DFT results

With r2SCAN with independent particles and HSE06's gap, where absorption reaches 1 per μm, we obtain for stibiocolumbite (NbSbO4) (remark: by direct transitions alone, 0.10 eV above the indirect gap) an optical absorption edge taken at α = 1 μm⁻¹ of 3.82 eV. Calculations on Na2C2 in No. 142 with r2SCAN with independent particles and HSE06's gap, where absorption reaches 1 per μm (remark: by direct transitions alone, 0.49 eV above the indirect gap) yield an optical absorption edge taken at α = 1 μm⁻¹ of 5.17 eV. With r2SCAN with independent particles and HSE06's gap, where absorption reaches 1 per μm, we obtain for ordered Rb0.5Na0.5Br3 in No. 10 (remark: by direct transitions alone, 0.15 eV above the indirect gap) an optical absorption edge taken at α = 1 μm⁻¹ of 3.23 eV. Calculations on Ba3PCl3 in No. 221 with an independent-particle absorption spectrum (r2SCAN, shifted to HSE06's gap) yield an optical absorption edge taken at α = 1 μm⁻¹ of 1.69 eV, an ε∞ (IPA) of 4.19, a variation of the optical absorption onset with polarisation of 0.00 eV and a computed absorption onset offset E_onset − Eg of 0.00 eV. Calculations on ScOBr in Pmmn with r2SCAN with independent particles and HSE06's gap, where absorption reaches 1 per μm (remark: by direct transitions alone, 0.33 eV above the indirect gap) yield an optical absorption edge taken at α = 1 μm⁻¹ of 5.12 eV. With r2SCAN+rVV10 with independent particles and HSE06's gap, where absorption reaches 1 per μm, we obtain for ordered In0.5Ga0.5Se0.5S0.5 in No. 187 an optical absorption edge taken at α = 1 μm⁻¹ of 1.71 eV. With r2SCAN+rVV10 with independent particles and HSE06's gap, where absorption reaches 1 per μm, we obtain for Cs2AgSbCl6 double perovskite in No. 225 (gap: HSE06, wavelength: 589, thickness: 500) (remark: by direct transitions alone, 1.11 eV above the indirect gap) an optical absorption edge taken at α = 1 μm⁻¹ of 3.26 eV. With r2SCAN+rVV10 with independent particles and HSE06's gap, where absorption reaches 1 per μm, we obtain for Li2HgO2 in No. 139 (remark: 1.20 eV above the gap) an optical absorption edge taken at α = 1 μm⁻¹ of 3.28 eV. With r2SCAN+rVV10 with independent particles and HSE06's gap, where absorption reaches 1 per μm, we obtain for Na3Cu3As2 in No. 166 (remark: by direct transitions alone, 0.29 eV above the indirect gap) an optical absorption edge taken at α = 1 μm⁻¹ of 1.17 eV. With r2SCAN with independent particles and HSE06's gap, where absorption reaches 1 per μm, we obtain for Ag2WO4 in No. 1 (gap: HSE06, wavelength: 589, thickness: 500) (remark: 0.70 eV above the gap) an optical absorption edge taken at α = 1 μm⁻¹ of 3.71 eV. With r2SCAN with independent particles and HSE06's gap, where absorption reaches 1 per μm, we obtain for K3CuAg2As2 in No. 12 (gap: HSE06, wavelength: 589, thickness: 500) (remark: by direct transitions alone, 0.10 eV above the indirect gap) an optical absorption edge taken at α = 1 μm⁻¹ of 1.83 eV. With r2SCAN with independent particles and G0W0's gap, where absorption reaches 1 per μm, we obtain for RbTiIO6 in P312 (remark: by direct transitions alone, 0.69 eV above the indirect gap) an optical absorption edge taken at α = 1 μm⁻¹ of 5.20 eV. With r2SCAN with independent particles and HSE06's gap, where absorption reaches 1 per μm, we obtain for CsCaTaO4 in R-3 (gap: HSE06, wavelength: 589, thickness: 500) (remark: by direct transitions alone, 0.38 eV above the indirect gap) an optical absorption edge taken at α = 1 μm⁻¹ of 5.99 eV. Calculations on Rb2PtCl4F2 in No. 139 with r2SCAN+rVV10 with independent particles and HSE06's gap, where absorption reaches 1 per μm (remark: 0.81 eV above the gap) yield an optical absorption edge taken at α = 1 μm⁻¹ of 4.03 eV. With r2SCAN+rVV10 with independent particles and HSE06's gap, where absorption reaches 1 per μm, we obtain for GaAl2AsSe3 in No. 8 (remark: by direct transitions alone, 0.53 eV above the indirect gap) an optical absorption edge taken at α = 1 μm⁻¹ of 2.26 eV. Calculations on zinc-blende Sn0.5Si0.5 with r2SCAN+rVV10 with independent particles and G0W0's gap, where absorption reaches 1 per μm (remark: by direct transitions alone, 0.33 eV above the indirect gap) yield an optical absorption edge taken at α = 1 μm⁻¹ of 1.49 eV.